Compound & Symmetry & System & Method & Remark & Result & measured \\
\hline
Pb4H8N2S2 & C2/c, no. 15 & - & r2SCAN+rVV10 & - & harmonic average of the effective mass of holes over crystal directions 0.638 m_0; Voigt–Reuss–Hill shear modulus 6.09 GPa; Young's modulus (Voigt–Reuss–Hill average) 16.02 GPa; polycrystalline Poisson's ratio ν (Hill average) 0.314 & - \\
LuTaSe4 & P2/c & - & PBEsol & - & harmonic average of the effective mass of holes over crystal directions 0.255 m_0; median optical transition energy E_med 2.514 eV & - \\
ordered W0.5Mo0.5S1.5Se0.5 & - & two-dimensional (2D) nanosheet, +2% uniaxial strain in its plane, at right angles to a shortest lattice vector & r2SCAN & - & harmonic average of the effective mass of holes over crystal directions 2.314 m_0; strain energy Es 4.752 meV/atom; 2D uniaxial stress σ (positive in tension) 2.512 N/m & - \\
ordered Ba3As1.5P0.5 & Cm, no. 8 & - & r2SCAN & - & harmonic average of the effective mass of holes over crystal directions 0.385 m_0 & - \\
B2O3-I & - & -1.5% uniaxial strain along [0001] & r2SCAN & doubtful & harmonic average of the effective mass of holes over crystal directions 3.653 m_0 & - \\
Cu2Sc4AsPSe4 & C222, no. 21 & - & r2SCAN & - & harmonic average of the effective mass of holes over crystal directions 1.047 m_0 & - \\
Ga2S3 & I41md, no. 109 & - & r2SCAN & - & harmonic average of the effective mass of holes over crystal directions 0.680 m_0 & - \\
C16H28N2S2Zn & C2, no. 5 & - & LDA & - & harmonic average of the effective mass of holes over crystal directions 1.870 m_0 & - \\
ordered Si0.5Ge0.5S2 & I-4, no. 82 & -1% biaxial strain in the (100) plane & MS1 & doubtful & harmonic average of the effective mass of holes over crystal directions 1.273 m_0 & - \\
B5PAs3Sb & R3m, no. 160 & +1% biaxial strain in the (0001) plane, other dimensions held & r2SCAN & - & harmonic average of the effective mass of holes over crystal directions 0.271 m_0; strain energy Es 3.061 meV/atom; average of the two in-plane principal stresses (tension taken as positive) 3.479 GPa & - \\
PbPtO3 & Cmcm, no. 63 & - & LMBJ & - & harmonic average of the effective mass of holes over crystal directions 0.936 m_0 & - \\
KAlTe2 & P42/m & +1.5% biaxial strain in the (001) plane & mBJ & - & harmonic average of the effective mass of holes over crystal directions 1.211 m_0 & - \\
C10H4Cl5NO2S & P-1 & -2% uniaxial strain along [001] & r2SCAN+D3(BJ) & doubtful & harmonic average of the effective mass of holes over crystal directions 3.415 m_0 & - \\
C3H20N4O10 & Fmm2, no. 42 & - & r2SCAN+D3(BJ)-ATM & doubtful & harmonic average of the effective mass of holes over crystal directions 6.036 m_0 & - \\
Al5GaP5As & Pmm2, no. 25 & +6.75% shear strain between [001] and [010] & LDA & - & harmonic average of the effective mass of holes over crystal directions 0.304 m_0 & - \\
SiC & P3m1 & -2% uniaxial strain along [1-100] & GFN1-xTB (tight binding) & - & harmonic average of the effective mass of holes over crystal directions 0.946 m_0; strain energy Es 5.044 meV/atom; uniaxial stress σ (positive in tension) -7.147 GPa & unstrained SiC (alpha, wurtzite, P63mc): hole mass = 1 m_e (300 K) \\
Ga7P3As4 & R3m, no. 160 & - & BLYP & - & harmonic average of the effective mass of holes over crystal directions 0.145 m_0 & - \\
post-aragonite CaCO3 & Pmmn, no. 59 & at 4 GPa & LDA & doubtful & harmonic average of the effective mass of holes over crystal directions 1.329 m_0 & - \\
zinc-blende AlN & - & at 9 GPa & LDA & doubtful & harmonic average of the effective mass of holes over crystal directions 0.712 m_0 & - \\
Pb6SiO8 & F-43m, no. 216 & - & PBEsol & - & harmonic average of the effective mass of holes over crystal directions 2.077 m_0 & - \\
MgGeP2 & I-42d, no. 122 & +2% biaxial strain in the (001) plane & r2SCAN & - & harmonic average of the effective mass of holes over crystal directions 0.296 m_0; median optical transition energy E_med 4.640 eV; strain energy Es 4.378 meV/atom; average of the two in-plane principal stresses (tension taken as positive) 1.588 GPa & - \\
BaPbO2 & P4/mmm, no. 123 & - & PBEsol & - & harmonic average of the effective mass of holes over crystal directions 0.156 m_0; Voigt–Reuss–Hill shear modulus 39.78 GPa; Young's modulus (Voigt–Reuss–Hill average) 103.7 GPa; elastic stiffness c11 134.0 GPa; elastic stiffness c12 71.92 GPa & - \\
ordered Ga0.75Al0.25Te0.25Se0.75 & P3m1, no. 156 & - & rev-vdW-DF2 & - & harmonic average of the effective mass of holes over crystal directions 0.172 m_0 & - \\
Cd2Sn3ZnO6 & P4mm, no. 99 & - & rVV10 & - & harmonic average of the effective mass of holes over crystal directions 0.755 m_0 & - \\
cubic CdSe & F-43m, no. 216 & +0.8% biaxial strain in the (110) plane & AM05 & - & harmonic average of the effective mass of holes over crystal directions 0.158 m_0; strain energy Es 0.843 meV/atom; average of the two in-plane principal stresses (tension taken as positive) 0.622 GPa & unstrained CdSe (P63mc): hole mass = 0.6 m_e (density-of-states) \\
Al6S2OSe6 & Imm2, no. 44 & - & r2SCAN & - & harmonic average of the effective mass of holes over crystal directions 1.983 m_0 & - \\
Ta2O5 & C2/m & +2.4% uniaxial strain along [001], other dimensions held & r2SCAN & doubtful: it relaxed to a cell whose proportions differ from the given one's by over 8% & harmonic average of the effective mass of holes over crystal directions 1.286 m_0; strain energy Es 0.610 meV/atom; uniaxial stress σ (positive in tension) 0.761 GPa & - \\
OCl2 & I41/amd & - & r2SCAN+D3(BJ) & doubtful & harmonic average of the effective mass of holes over crystal directions 2.253 m_0 & - \\
Li2Lu2Pd2PbSi & R3m & - & PBEsol & - & harmonic average of the effective mass of holes over crystal directions 0.228 m_0; Voigt–Reuss–Hill shear modulus 44.76 GPa; Young's modulus (Voigt–Reuss–Hill average) 116.3 GPa; elastic stiffness c11 171.0 GPa; elastic stiffness c12 68.27 GPa & - \\
Cs2Na2HfS4 & C222, no. 21 & - & LDA & - & harmonic average of the effective mass of holes over crystal directions 1.855 m_0 & - \\
Zn2HgS2Te & I-4m2, no. 119 & at 6 GPa & GLLB-SC & - & harmonic average of the effective mass of holes over crystal directions 0.233 m_0 & - \\
CBr2Se4 & Pna21 & - & r2SCAN+rVV10 & - & harmonic average of the effective mass of holes over crystal directions 3.014 m_0 & - \\